Simulation summary

LAK on r2SCAN geometries predicts that rutile GeO2:Ti (P42/mnm) with Ti_Ge on 4.17% of Ge sites, 1.5×10²¹ cm⁻³ (periodic charge-neutral doping, pristine r2SCAN lattice constants, SOC not included) (remark: not checked against measurements) has a band center of the lowest Ti d-derived CB state above the valence-band maximum of 3.54 eV, a minimum energy of the lowest Ti d level in the CB, measured from the valence band maximum of 3.45 eV, a maximum energy of the lowest Ti d-derived band within the conduction band above E_VBM of 3.63 eV, an occupation of the lowest Ti d level in the conduction band of 0.0 % and a share on Ti of the lowest Ti d level in the conduction band of 85 %.

r2SCAN predicts that Ti-doped Zn2SnO4 (P4122), 25% Ti_Sn, 3.1×10²¹ cm⁻³ (periodic charge-neutral doping, pristine r2SCAN lattice constants, SOC not included) (remark: not checked against measurements) has a band center of the lowest Ti d-derived CB state above the valence-band maximum of 3.55 eV, a minimum energy of the lowest Ti d level in the CB, measured from the valence band maximum of 3.24 eV, a maximum energy of the lowest Ti d-derived band within the conduction band above E_VBM of 3.97 eV, an occupation of the lowest Ti d level in the conduction band of 0.0 % and a share on Ti of the lowest Ti d level in the conduction band of 81 %.

HSE06 on r2SCAN geometries predicts that Ti-doped 3C-SiC (F-43m) with 6.25% of the C sites substituted (3.0×10²¹ cm⁻³) (ordered doping, neutral 3m-symmetry centers, lattice parameters constrained to undoped r2SCAN values, excluding spin-orbit coupling) (remark: not checked against measurements; the valence band edge is ill-defined) has a band center of the lowest Ti d-derived CB state above the valence-band maximum of 3.45 eV, a minimum energy of the lowest Ti d level in the CB, measured from the valence band maximum of 3.02 eV, a maximum energy of the lowest Ti d-derived band within the conduction band above E_VBM of 3.76 eV, an occupation of the lowest Ti d level in the conduction band of 0.0 % and a share on Ti of the lowest Ti d level in the conduction band of 40 %.

TASK on r2SCAN geometries gives 3C-SiC (F-43m) with Ti on 6.25% of the Si sites (3.0×10²¹ cm⁻³) (periodic array of neutral dopants, at the undoped r2SCAN lattice, no spin-orbit coupling) (remark: not checked against measurements) a band center of the lowest Ti d-derived CB state above the valence-band maximum of 3.49 eV, a minimum energy of the lowest Ti d level in the CB, measured from the valence band maximum of 2.91 eV, a maximum energy of the lowest Ti d-derived band within the conduction band above E_VBM of 4.11 eV, an occupation of the lowest Ti d level in the conduction band of 0.0 % and a share on Ti of the lowest Ti d level in the conduction band of 69 %.